Computed values

a-HfO2 functionalized with OH at 6.7 groups/nm², surface O atom (bonded to H and Hf, and to Al of the adsorbate; level with the adsorbate-free surface's top heavy atom; one of 2 alike) beside intact adsorbed AlMeCl2, adsorbed at a surface density of 0.84 × 10¹⁴ per cm² by PBEsol ΔSCF on r2SCAN+rVV10 geometries (remark: its lab check passed, but had no case like this; one small patch, and a learned potential made the glass; partly dissociated, with a bond stretched by over 18%) -> E_B(O 1s) (adsorbate-free surface E_vac = 0, calibrated to one experimental line) 536.97 eV, O 1s binding energy shift relative to the substrate peak 2.46 eV